Computed values

near-interfacial V_O in an amorphous ZrO2/SiO2 bilayer, both layers amorphous, within a-ZrO2, 4.0 Å beyond interface 2, first shell of 3 Zr by TASK (remark: one site in one model; shallow levels aren't counted; a nearby site is lower; a lower state of another sort isn't counted; a charge that is stable in HSE06 wasn't tried in r2SCAN; a lower structure may be missing) => stable charge with the Fermi level at the VBM of amorphous ZrO2 2 e, stable charge with the Fermi level at the CBM of amorphous ZrO2 -1 e
rock salt MgO, Ga replacing Mg next to N replacing O, charge +1, spin 1/2, about C2v symmetry, nucleus: Mg with 5 O at 2.04 to 2.13 Å and 1 N at 2.17 Å, 2.17 Å from the atom with the most spin, mean of 4 alike by HSE (remark: the sign means little, as η is near 1) => quadrupole coupling eQVzz/h of ²⁵Mg -1.14 MHz, field-gradient asymmetry η 0.95
m-HfO2, Ba replacing Hf next to Ta replacing Hf, charge -2, spin 1/2, about C1 symmetry, nucleus: Ta with 7 O at 1.94 to 2.35 Å, part of the defect and with the most spin by PBEsol on HSE06 geometries (remark: transition-metal guests' couplings missed their lab check; much of the isotropic part may be the PAW potential's error; the PAW potential made test molecules' isotropic parts too large; the orbital term is left out, and may be large; the isotropic part lacks core polarization) => isotropic ¹⁸¹Ta hyperfine coupling a -263 MHz
Ru2Al3 [I4/mmm], Si replacing Ru, chemical potentials bounded by the elemental phases or spontaneous vacancy formation, competing compounds not considered by RPBE on r²SCAN geometries (remark: not checked against measurements; may not be converged with the cell's size) => solution energy (Ru-rich, Si from bulk Si) 2.03 eV, solution energy (Al-rich, Si from bulk Si) 0.35 eV
single platinum atom on the (100) face of palladium by transition-state theory on RPBE with PBEsol's prefactor (remark: the same calculation in r2SCAN+rVV10 missed its lab check on barriers; the slab's magnetism may be an artefact; the prefactor is assumed, and may be tenfold off) => rate per path of exchange with a surface atom (25 °C) 72 s⁻¹, rate per path of exchange with a surface atom (100 °C) 9300 s⁻¹, rate per path of exchange with a surface atom (250 °C) 2.4e+06 s⁻¹, rate per path of exchange with a surface atom (400 °C) 5.1e+07 s⁻¹
Si/Ti-terminated C54-TiSi2(131) with one Si atom 0.5 Å below the surface replaced by H, axes a < b < c, H sits at the side of the vacancy, whose formation is included by RPBE on rescaled rev-vdW-DF2 geometries (remark: the same calculation in rev-vdW-DF2 missed its lab check on pure metals) => substitution energy (H taken from gaseous ½ H2, Si returned to solid Si) 1.31 eV, segregation energy (from the like site 4.6 Å deep, negative if this site is favored) -0.89 eV
substitutional In on an Hf site near the amorphous HfO2/amorphous InGaZn4O7 interface, site 2.0 Å deep on the a-HfO2 side of interface 2, coordinated by 8 O, E_F = E_VBM(a-InGaZn4O7), μ_In from tetragonal In and μ_Hf from hcp Hf by HSE (remark: one site in one model; a hybrid's energy for a metal is a doubtful reference; not checked against measurements) => formation energy (charge +1) 6.62 eV
amorphous indium gallium oxide with an atomic In:Ga ratio of 1:2, O atom (bonded to 3 Ga; 3.59 Å from the defect) at interstitial H (charge +1; as a hydroxyl; nearest metals Ga at 2.5 Å, Ga at 2.6 Å, Ga at 2.8 Å, Ga at 2.9 Å and In at 3.1 Å) by HSE06 on r²SCAN geometries (remark: such values missed their lab check; a learned potential made the glass; includes a lasting rearrangement of the glass) => quadrupole coupling C_Q of ¹⁷O 5.50 MHz
Ni at the Σ9 (221)[1-10] symmetric tilt grain boundary in bcc Mo, 1.12 solute atoms per nm² by GGA-PBEsol (remark: the same calculation in r2SCAN missed its lab check) => segregation energy from its most stable site in bulk Mo (negative if bound) (most stable site) -1.88 eV
orthorhombic PbZrO3, Ag replacing Zr, optimal growth conditions for doping, Ag at 0 eV and Zr at -9.04 eV on a chemical-potential scale where the pure elements are 0 by r²SCAN with HSE06 band edges (remark: not checked against measurements) => formation energy with Fermi level in mid gap 0.64 eV
β-SiC, C-on-Si antisite defect next to H in an interstitial position, 3C polytype, charge 0, spin 1/2, about C3v symmetry, nucleus: C with 4 Si at 1.88 to 1.89 Å, 4.37 Å from the atom with the most spin, mean of 3 alike by HSE => isotropic ¹³C hyperfine coupling a 22.8 MHz, axial ¹³C hyperfine coupling b (A∥ = a + 2b) 1.19 MHz, net spin on the atom (in its Voronoi cell) 0.014 electrons, net s spin on the atom (in its PAW sphere) 0.003 electrons, net p spin on the atom (in its PAW sphere) 0.006 electrons
otherwise H-terminated Si(110), band of the wag of SiH2 bonded to Ge and Si (one mode per cell) at the reacting site after the step Si2H6(g) → Si2H5* + H* (at two bonded surface atoms (bare Si and bare Ge)), cell covering 1.3 square nanometres by GGA-PBEsol (remark: the product may have lower forms) => harmonic wavenumber 673 cm-1
Pt [Fm-3m], under uniaxial tension along [111], all other stress components relaxed by GGA-PBEsol (remark: not checked against measurements; sensitive to the electronic smearing; in r2SCAN an instability sets in before the peak) => engineering tensile strain at the peak stress 22.5 %
monoclinic Ga2O3, Be replacing Ga next to Ge replacing Ga, charge +1, spin 1/2, on the Ga site with 4 O at a mean 1.84 Å and the Ga site with 4 O at a mean 1.84 Å, about C1 symmetry, nucleus: O with 1 Be at 1.60 Å and 2 Ga at 1.84 to 1.95 Å, 2.65 Å from the atom with the most spin by HSE => isotropic ¹⁷O hyperfine coupling a -4.48 MHz, axial ¹⁷O hyperfine coupling b (A∥ = a + 2b) -5.37 MHz, quadrupole coupling eQVzz/h of ¹⁷O 5.62 MHz, field-gradient asymmetry η 0.37, net spin on the atom (in its Voronoi cell) 0.029 electrons, net s spin on the atom (in its PAW sphere) 0.001 electrons
cubic GaP, Se replacing P, using elemental reference phases for the atomic chemical potentials by rev-vdW-DF2 with HSE06 band edges (remark: not checked against measurements) => formation energy with Fermi level in mid gap 0.25 eV, most stable charge with Fermi level in mid gap 1 e
a (001) superlattice of perovskite BaTiO3 and CaTiO3, 1 and 1 cation planes in turn, stress-free, space group Pmm2, pseudocubic axes a ≤ b by GGA-PBEsol (remark: the same calculation in PBEsol on the r2SCAN+rVV10 structure missed its lab check; its symmetry isn't settled) => optical permittivity along a 6.03, optical permittivity along b 5.33, optical permittivity along c 6.01
oxygen-vacancy–sulfur complex near the interface of an amorphous HfO2 film on amorphous In2O3, d_int = 2.4 Å (in a-In2O3, from interface #1) by HISS (remark: one site in one model; a lower structure may be missing; includes a wider rearrangement of the stack; not checked against measurements) => binding energy (positive if bound) relative to a free S atom (charge +2 before and after) 1.56 eV
amorphous gallium zinc oxide with an atomic Ga:Zn ratio of 1:1, interstitial H (charge -1) by r²SCAN (remark: not checked against measurements; a learned potential made the glass; with the core hole its sign may differ; some sites aren't minima in HSE06; some sites include a lasting rearrangement of the glass; most sites probably have a lower form) => scatter (1σ) of the initial-state O 1s binding-energy shift (among 34 sites, each averaged over the O within 4 Å of the defect, relative to the same atoms without it) 0.10 eV
gaseous Se(OH), name: hydroxoselenium by binary-encounter-Bethe (BEB) theory on G0W0 levels//ωB97X-D3(BJ) (remark: not checked against measurements) => electron energy at the peak of the ionization cross section 69 eV
a-InGaZnO (In:Ga:Zn = 3:2:1), O atom (bonded to 1 In, 1 Ga and 1 Zn; 3.12 Å from the defect) at an O vacancy (charge 0; the missing O was bonded to 1 In, 1 Ga and 1 Zn; nearest metals In at 1.8 Å, Ga at 2.5 Å, Zn at 2.6 Å, Zn at 2.7 Å and In at 3.3 Å) by r²SCAN (remark: such values missed their lab check; a learned potential made the glass; it may ionize in a larger cell) => quadrupole coupling C_Q of ¹⁷O 5.57 MHz, field-gradient asymmetry η 0.61
AlH(CH3)* dissociating to Al(CH3)* + H* on Al/Cu-terminated θ-CuAl2(101) by rev-vdW-DF2 (remark: this method puts whole depositions too far uphill) => reaction energy (each species adsorbed separately) -0.14 eV
amorphous gallium zinc oxide with an atomic Ga:Zn ratio of 1:5, O atom (bonded to 1 Ga and 2 Zn at 1.81 to 1.93 Å), quenched sample no. 7, free of defects by LAK on r²SCAN geometries (remark: such values missed their lab check; a learned potential made the glass) => quadrupole coupling C_Q of ¹⁷O 3.52 MHz
pre-reactive complex of the abstraction ReF6 + SiCl3 → ReF5 + SiCl3F in the gas phase, total spin 1 by ωB97X-D3(BJ) => entropy at 298 K and 1 bar relative to the separated reactants -119.9 J/(mol K), total Hirshfeld charge on the first reactant's atoms 0.03 e, net spin population on the first reactant's atoms 1.02
amorphous indium zinc oxide with an atomic In:Zn ratio of 1:2, In atom (neighbours O at 2.11, 2.11, 2.14, 2.15 and 2.28 Å; nearest metal Zn at 3.05 Å; 2.43 Å from the defect) at an O vacancy (charge +2; the missing O was bonded to 2 In and 2 Zn; nearest metals In at 2.4 Å, In at 2.4 Å, Zn at 2.5 Å, Zn at 2.5 Å and Zn at 2.8 Å) by r²SCAN (remark: not checked against measurements; a learned potential made the glass; includes a lasting rearrangement of the glass; without the cell's charged background, about 0.2 eV higher per unit of positive charge; with the core hole its sign may differ) => initial-state In 1s binding-energy shift (relative to its element's mean in the defect-free film) 0.41 eV, initial-state In 1s binding-energy shift (relative to the same atom without the defect) 0.35 eV
IrAl [Pm-3m], Os migration by the vacancy mechanism, on Ir's site, paired with a vacancy of Ir by RPBE on r²SCAN geometries (remark: not checked against measurements) => solute-vacancy binding energy (positive if they attract) -0.06 eV
wurtzite GaN co-doped with Mg (4.17% of cation sites) and Ta (2.08% of cation sites), zero external stress, single Ga45Mg2TaN48 SQS cell, concerted ferroelectric switching via layered hexagonal geometry by GGA-PBEsol (remark: not checked against measurements) => switching barrier 411.5 meV per formula unit, energy of the reversed state relative to the start, with the dopants left in place 0.4 meV per formula unit, spontaneous polarization (half the charge switched along c) 132.1 μC/cm²
OH-terminated α-cristobalite SiO2(101) bearing 4.9 single Si–OH groups per square nanometer, C atom (in a molecule with no bond to the surface; bonded to 3 H and C; one of 2 alike) of intact adsorbed SiMe3(NEt2), areal coverage of 0.61 per square nanometer by PBEsol ΔSCF on r²SCAN+rVV10 geometries (remark: not checked against measurements) => core-level C 1s binding-energy shift (relative to C bonded to 3 H and C in gaseous SiMe3(NEt2)) -0.07 eV
amorphous form of InGaZnO4, In atom (neighbours O at 2.09, 2.17, 2.25, 2.26 and 2.50 Å; nearest metal Zn at 3.22 Å; 2.15 Å from the defect) with the most spin in its sphere at an O vacancy with one H 4.1 Å away (charge 0; as H on metal; the missing O was bonded to 2 In, 1 Ga and 1 Zn; the metals nearest to the vacant site are In at 1.9 Å, In at 2.1 Å, Zn at 2.2 Å, Ga at 3.3 Å and Ga at 3.4 Å) by r²SCAN (remark: a learned potential made the glass; it may ionize in a larger cell; this form is never the stable one in HSE06) => net s spin on the atom (in its PAW sphere) 0.115 electrons, net p spin on the atom (in its PAW sphere) 0.075 electrons, net d spin on the atom (in its PAW sphere) 0.005 electrons
AuAl2 [Fm-3m], Cl in an interstitial position, displacing one Au atom from its lattice site by r²SCAN + defect scattering theory (remark: not checked against measurements; less reliable, as a host atom has left its site; spin-orbit coupling would change it) => residual resistivity in the dilute limit 19.8 μΩ cm per at.%
inward transport of phosphorus atoms at the (100)-oriented copper surface, 1.7 P/nm², surface → subsurface (2.15–4.3 Å), most stable sites by RPBE + harmonic transition-state theory on rescaled rev-vdW-DF2 geometries and vibrations (remark: not checked against measurements; the saddle leads to a state with a displaced host atom) => log10 of the rate constant in s⁻¹ (200 °C) -18.7, log10 of the rate constant in s⁻¹ (300 °C) -13.2, log10 of the rate constant in s⁻¹ (400 °C) -9.4
alpha-quartz GeO2, Al replacing Ge next to N replacing O, charge +1, spin 1/2, about C1 symmetry, nucleus: N with 1 O at 1.33 Å, 1 Ge at 1.92 Å and 1 Al at 1.94 Å, part of the defect and with the most spin by HSE => principal ¹⁴N hyperfine value (smallest in size) 3.12 MHz, principal ¹⁴N hyperfine value (middle in size) 5.48 MHz, principal ¹⁴N hyperfine value (largest in size) 110 MHz, core-polarization part of the isotropic ¹⁴N hyperfine coupling -35.1 MHz
ScAl [Pm-3m], unsupported (110) film with a thickness of 1.19 nm, made, 5-layer slab at 300 K, current in the [001] direction by PBEsol on rescaled r²SCAN geometries (remark: not checked against measurements) => ballistic conductance per width 6.46 G₀/nm, ballistic conductance per cross-sectional area 0.423 ×10¹⁵ S/m², ratio to the bulk's ballistic conductance per area 1.14, ratio to the bulk's conductivity (at the same constant relaxation time) 1.00